Computed values

PBE run on AgTiF6 (P-1) finished: total magnetic moment per atom = 0.0 Bohr magnetons per atom